First-principles data

Crystal & Case & Method & Remark & PE gain (t = 102.57 fs) [eV] & PE gain (t = 124.96 fs) [eV] & PE gain (t = 147.2 fs) [eV] & PE gain (t = 171.47 fs) [eV] & PE gain (t = 198.63 fs) [eV] & PE gain (t = 227.11 fs) [eV] \\
\hline
a-HfO2 with 6.7 OH nm⁻² & recoil ejection of Hf(OH) from the surface, kick along the outward normal to the group Hf(OH) as a whole, which has 5 Hf-O bonds to the surface and whose Hf lies 3.64 Å below the highest atom, 1.19 nm² cell at 0 K, one trajectory after a recoil of 21.96 eV & r2SCAN molecular dynamics & may be off, as the trajectory didn't conserve energy well; a learned potential made the glass & 11.38 & 12.13 & 11.97 & 12.52 & 13.47 & 13.42 \\